DFT results

1. reaction Al(CH3)3* → Al(CH3)2* + CH3* on Al/Ni-terminated NiAl(110) precovered with 8.5 CO per nm², A = 0.94 nm²: harmonic transition-state theory on optB88-vdW//rev-vdW-DF2 (remark: the same calculation in rev-vdW-DF2 missed its lab check on clean surfaces' barriers; the barrier may be far too high, as the top wasn't joined to the reactant; no saddle, as the path falls straight to the products) log10 of the site-normalized backward rate constant in s⁻¹ at unit coverages, 300 °C 9.0
2. OH⁻-mediated Al–O bond scission in the Al2O3 model cluster AlF2(H2O)-OAl(OH)2(H2O) in water, 3 extra explicit H2O, [etchant] = 1 M, hydrolysis pathway: r²SCAN-D4/SMD//B3LYP-D4 (remark: this method missed its lab check; includes the metal's uptake of water; the metal may hold too few waters; forms with a further bridge, which can be much lower, were left out) free energy of the pre-reaction complex with respect to the isolated reactants at 25 °C -65.6 kJ/mol, Gibbs energy of activation Δ‡G from separated reactants (aluminum–oxygen bond cleavage, T = 25 °C) -45.3 kJ/mol, ΔG of the product complex vs. separated reactants (25 °C) -63.9 kJ/mol
3. orthorhombic YPdAl, r2SCAN-optimized geometry with lattice parameters b < a < c: r²SCAN+SOC Sharvin conductance per unit area through the (001) plane 0.295 ×10¹⁵ S/m², Sharvin conductance per unit area through the (100) plane 0.369 ×10¹⁵ S/m², Sharvin conductance per unit area through the (010) plane 0.401 ×10¹⁵ S/m², Sharvin conductance per unit area through the (110) plane 0.411 ×10¹⁵ S/m², Sharvin conductance per unit area through the (101) plane 0.364 ×10¹⁵ S/m², Sharvin conductance per unit area through the (011) plane 0.392 ×10¹⁵ S/m²
4. orthorhombic Al3Ni (space group Pnma), aluminum-site chlorine, Al site, Wyckoff 4c: r2SCAN Ω_rel (supercell size: 192 sites) 8.8 Å³, distance from the point-defect atom to the closest nickel atom 2.21 Å, Δr(Cl), displacement of the defect atom from the site centre 0.57 Å, Bader charge of the Cl defect atom -0.87 e
5. C at the Σ7 (0001) twist grain boundary in hcp Ru, interstitial, 0.75 solute atoms per nm²: r2SCAN (remark: the solute changed the boundary's structure) nearest-neighbor C-Ru distance (shortest) 2.04 Å, Bader charge of the C solute -0.87 e, Δδn (normal expansion, relative to clean GB) 0.05 Å
6. gas-phase dissociative electron attachment e⁻ + CNMe → NMe + C⁻, parent molecule: methyl isocyanide: ωB97M-V//ωB97X-D3(BJ) (remark: not checked against measurements) thermodynamic threshold energy at 0 K 7.47 eV
7. TiN(111), with a full layer of O in the places of the next N, and H on one O in three, etch step *Ti + *OH + HCl(g) → *Ti-Cl + H2O(g) (HCl turning OH into H2O), cell area 0.93 nm²: rev-vdW-DF2//r²SCAN+rVV10 (remark: not checked against measurements; a better way to the gas may need less; a surface atom is also pulled from its site) energy change on desorption of the gaseous product 0.83 eV
8. the reaction Al(CH3CH(CH2)CH3)2(N(CH3)2)* → Al(CH3CH(CH2)CH3)(N(CH3)2)* + CH3CH(CH2)CH3* on Al/Sc-terminated Al3Sc(111): r²SCAN+rVV10//rev-vdW-DF2 (remark: the same calculation in rev-vdW-DF2 missed its lab check) activation barrier relative to the adsorbed reactant 0.52 eV, ETS relative to the gas-phase reactant -1.53 eV
9. gaseous GeCp2, name: bis(cyclopentadienyl)germanium: ωB97X-D3(BJ) zero point energy (ZPE) 4.563 eV
10. non-crystalline In–Ga–Zn oxide with [In]:[Ga]:[Zn] = 1:1:2, O atom (neighbours Ga at 1.89 Å (which has 4 O), Zn at 1.99 Å (4 O), In at 2.07 Å (5 O), Zn at 2.29 Å (5 O)), defect-free quenched configuration #1, spectral broadening 1 eV, measured ZnO peak used as the energy calibration standard: r²SCAN with half a core hole (remark: not checked against measurements; a learned potential made the glass) cross section at the 1st of 4 maxima in the O K-edge NEXAFS spectrum 0.64 Mb, σ_peak (O K-edge, 2nd of 4 peaks) 1.25 Mb, oxygen K-edge X-ray absorption cross section at peak 3 of 4 1.13 Mb, oxygen K-edge X-ray absorption cross section at peak 4 of 4 0.72 Mb
11. Si(110) slab with H atoms on the remaining surface sites, band of the Si-Cl stretch of Cl bonded to Si (mixed with the motion of the slab's own bonds; one mode per cell) at the reacting site after the step SiH3Cl(g) → SiH3* + Cl* (at two bonded surface atoms (bare Si and bare Si)), simulation cell of 1.3 nm²: PBEsol (remark: not checked against measurements; the product may have lower forms) out-of-plane IR intensity per cell 1.1 km/mol
12. a-SiO2 (4.1 OH/nm²), CF3COOH adsorbed, supercell area of 1.45 nm²: transition-state theory on optB88-vdW//r²SCAN+rVV10 (remark: not checked against measurements; one patch of a glass that a learned potential made; the slab has a lower form) kB T² d ln k_des/dT for molecular desorption at 250 °C 1.01 eV, 150 °C rate constant for desorption as the intact molecule, as log10(k/s⁻¹) 5.7, 250 °C rate constant for desorption as the intact molecule, as log10(k/s⁻¹) 8.0, 350 °C rate constant for desorption as the intact molecule, as log10(k/s⁻¹) 9.6, 450 °C rate constant for desorption as the intact molecule, as log10(k/s⁻¹) 10.7
13. HBr adsorbed on bare MgO(100), coverage 0.71 per nm², intact: ωB97M-V//r²SCAN+rVV10 (remark: not checked against measurements; at best metastable, as a reacted form is lower in r2SCAN+rVV10) adsorption energy, defined as E(adsorbate/surface) − E(surface) − E(free adsorbate) -0.25 eV
14. aqueous conversion of [VO(O2)(OH)(H2O)2] (trigonal prismatic, singlet, ligand bound by 2 O) to [VO(O2)(OH)(H2O)3] (pentagonal bipyramidal, singlet, ligand bound by 2 O), balanced by liquid water; ligand, in any protonation state: peroxide: ωB97M-V/SMD//B3LYP-D4 with 12 explicit outer waters and a learned potential's vibrations (remark: not checked against measurements; unsure by about 10 kJ/mol) standard Gibbs energy change at 25 °C 22.0 kJ/mol
15. amorphous Ga-Zn-O with Ga:Zn = 1:1, O atom (neighbours Ga at 1.85 Å (which has 4 O), Ga at 1.94 Å (5 O), Ga at 2.01 Å (5 O)), pristine structure from quench run 2: r²SCAN ΔSCF (remark: not checked against measurements; a learned potential made the glass) O 1s core-level shift (CLS) from the mean O binding energy in the pristine film -0.03 eV
16. one bromine atom incorporated on the iridium sublattice of IrAl at 2.3 Å below the Al/Ir-terminated (110) face: rev-vdW-DF2 (remark: this method missed its lab check on pure metals) substitution energy ΔE_sub (Br source: HBr gas minus 0.5 H2, Ir sink: solid Ir) 4.51 eV, solute segregation energy (zero at the corresponding site 4.4 Å deep, negative where this site is more stable) -1.30 eV
17. bare RuAl(110), C atom (bonded to O and Ru, and to 2 Ru and Al of the surface; one of 3 alike) of intact adsorbed tricarbonyl(2,3-dimethylbutadiene)ruthenium, coverage 1.00 per nm²: r²SCAN on r²SCAN+rVV10 geometries (remark: at best metastable, as a reacted form is lower) Q_Bader of C (ground state) 0.32 e, q_Bader(C) with the core hole (hole charge included) -0.32 e, gain in QTAIM electron population of the adsorbate due to the core hole (exaggerates the charge transfer) 1.05, initial-state C 1s CLS range over like atoms (max − min) 0.07 eV
18. fully strained Al0.25Ga0.75N on (0001) GaN, Al atom (bonded to 3 N at 1.88 to 1.89 Å; 1.9 Å from the defect's centre; 1.0 Å into the Al0.25Ga0.75N from the interface at the N face (000-1) of GaN) at an N vacancy (charge 0; spin moment 1 μB; 0.9 Å into the GaN from the interface at the N face (000-1) of GaN) in a stack: HSE06 ΔSCF (remark: atoms' shifts narrowly missed their lab check; one small model of the interface; the alloy is an ordered stand-in; the mean of any spin-split line; includes a move of the unpaired electrons, which photoemission may not show; the frozen core made Al's shifts 12% off in test molecules) Al 2p BE shift (reference: mean line position inside defect-free Al0.25Ga0.75N) 0.02 eV
19. amorphous InGaZnO4 with 6.9 OH per nm², Cl atom (bonded to Ti; accepting an H bond from O; one of 3 alike) of intact adsorbed TiCl4, coverage 0.86 per nm²: r²SCAN+rVV10 (remark: one small patch, and a learned potential made the glass; the surface is metastable, as it has a lower form; a bond of the surface opens) chlorine–titanium bond length 2.27 Å, d(H···A) of the H-bond accepted from O 2.55 Å, height along the surface normal, measured from the adsorbate-free slab's topmost heavy atom 2.7 Å
20. diamond-cubic Ge (space group Fd-3m), vacancy of Ge next to interstitial O, at the measured lattice, charge -1, spin 1/2, about Cs symmetry: PBEsol on HSE06 geometries (remark: probably depends on the cell's size; sensitive to the k-mesh) combined contribution of all germanium atoms to the net spin magnetisation 0.98 electrons, combined contribution of all oxygen atoms to the net spin magnetisation 0.02 electrons
21. elementary step cyclo[C(CH2CH3)(SiCl3)CHCHCHCH]* → C5H4Et* + SiCl3* on IrSi(011) (Si termination, cell axes b < a < c): harmonic transition-state theory on rev-vdW-DF2 (remark: this method missed its lab check on barriers; only an estimate, as no saddle converged) log₁₀ of the forward rate constant kf (s⁻¹) at 200 °C -5.8, log₁₀ of the forward rate constant kf (s⁻¹) at 300 °C -2.2, log₁₀ of the forward rate constant kf (s⁻¹) at 400 °C 0.4, log10 of the site-normalized backward rate constant in s⁻¹ at unit coverages, 300 °C -11.7, log10 of the reactive sticking probability at 300 °C -6.1
22. reorganized amorphous Si3N4 network with fluorine and NH present, recoil ejection of H from the surface, single recoil event of 5.804 eV, outermost H knocked outward at 0° to the surface normal, 1 H-N bond to the substrate, 1.16 nm² supercell at 0 K: r²SCAN molecular dynamics (remark: a learned potential made the glass) peak restoring force on H 5.29 eV/Å, outward normal displacement of H at peak force 0.62 Å, outgoing angle θ_out measured from the normal as the H gets clear of the surface 50 degrees, kinetic energy of the outgoing hydrogen atom transverse to the surface normal as it comes free 0.39 eV, total kinetic energy of the slab atoms at the moment the H comes clear 0.08 eV, maximum displacement magnitude among slab atoms when the H recoil has just cleared the surface 0.13 Å
23. monoclinic (P21/c) HfO2 with In on 18.8% of the cation sites and compensating vacancies on 4.69% of the O sites, stress-free, one quasi-random Hf26In6O61 cell: r²SCAN+rVV10 average Bader charge of In 2.00 e, average Bader charge of Hf 2.72 e, average Bader charge of O -1.35 e
24. an isolated pair of neutral Be and Sb atoms, lowest electronic state found, spin-unrestricted: scalar-relativistic r²SCAN ⟨S²⟩ at 0.125 Å 0.75, ⟨S²⟩ at 0.15 Å 0.75, ⟨S²⟩ at 0.2 Å 0.75, ⟨S²⟩ at 0.25 Å 0.75, ⟨S²⟩ at 0.3 Å 0.75, ⟨S²⟩ at 0.35 Å 0.75